Computed values

* InSbSe (Pnma): vdW-DF3-opt2 density 5.83 g/cm³, energy above competing phases 26 meV/atom
* zirconium vanadium carbide Zr2V2C3 (C2/m): r2SCAN density 6.12 g/cm³, energy above competing phases 4 meV/atom, cohesive energy 7.04 eV/atom, states at Fermi level 0.40 per eV per atom